First-principles data

amorphous InGaZnO4 (cooled at 3 K/ps) by r2SCAN meta-GGA (remark: a learned potential made the glass) -> fraction of O with CN = 2 0 %, fraction of O with CN = 3 48 %, fraction of O with CN = 4 52 %, fraction of O with CN = 5 0 %